In3SbS6 (space group P2_1/m, No. 11)
functional: HSEsol
magnetic moment per atom: 0.00 Bohr magnetons per atom

Al2Mg3BaGe2O10F2 (space group C2, No. 5)
functional: DFT-HSE06
magnetic moment per atom: 0.00 Bohr magnetons per atom

GaB26As27 (space group I-4m2)
functional: DFT-r2SCAN
magnetic moment per atom: 0.00 Bohr magnetons per atom

TiCo7Ga16 (space group I4/mmm)
functional: DFT-r2SCAN
magnetic moment per atom: 0.14 Bohr magnetons per atom

Nb5K2O8 (space group P4mm, No. 99)
functional: DFT-r2SCAN
remark: the magnetic order is undecided
magnetic moment per atom: 0.05 Bohr magnetons per atom

RhNiYbAs2 (space group P4/nmm, No. 129)
functional: DFT-r2SCAN
magnetic moment per atom: 0.00 Bohr magnetons per atom

Ir8Rh (space group I4/mmm, No. 139)
functional: DFT-r2SCAN
magnetic moment per atom: 0.00 Bohr magnetons per atom

CrTi3C4 (space group R-3m, No. 166)
functional: DFT-r2SCAN
magnetic moment per atom: 0.00 Bohr magnetons per atom